Nb at the Σ3 (112)[1-10] symmetric tilt grain boundary in bcc Mo, one solute atom per 0.73 nm² by PBEsol (remark: the same calculation in r2SCAN missed its lab check) → segregation energy at the most stable site, relative to a substitutional site in bulk Mo (negative = favorable segregation) 0.05 eV